DFT results

butanal adsorbed on amorphous SiO2 with 4.1 Si-CH3 per nm², coverage 0.69 per nm², intact by ωB97M-V//r2SCAN+rVV10 (remark: not checked against measurements; one small patch, and a learned potential made the glass; at best metastable, as a reacted form is lower in r2SCAN+rVV10) -> adsorption energy (negative if bound) -0.60 eV